DFT-PBEsol predicts that BaMgAg2Au3 (space group C2, #5) has a Debye temperature (elastic) of 190.2 K. DFT (LDA) gives HfTa2VO8 (space group C222, #21) a magnetization M of 0.22 μ_B/atom. DD-r2SCANH predicts that AlHfTaO6 (space group P42nm, #102) (at the lattice parameters of AlGeTaO6) has a calculated energy gap of 5.25 eV. DFT-PBEsol gives Pb3SeTe2 (space group P-3m1) a mean atomic volume of 31.7 A^3/atom. DFT-HSE06 predicts that Ruddlesden–Popper Ba3Zr2O7 has a calculated energy gap of 4.70 eV. DFT-PBEsol predicts that Hg6S4SeTe (space group Cm) has a mean atomic volume of 27.3 A^3/atom. PET-OMat-S (machine-learned potential) predicts that Co3Sb (space group Pm-3m, #221) has a G_Hill of 81.11 GPa, an E_VRH of 208.6 GPa, an elastic tensor component C11 of 235.7 GPa, an elastic tensor component C12 of 125.9 GPa, an elastic tensor component C44 of 105.3 GPa and a ν (Hill average) of 0.286. Experiment gives Sb (R-3m) a bulk modulus of 38.3 GPa (measurement temperature between 1 and 300 K). DFT-r2SCAN predicts that Sb (space group Pm-3m) has an incompressibility of 59 GPa.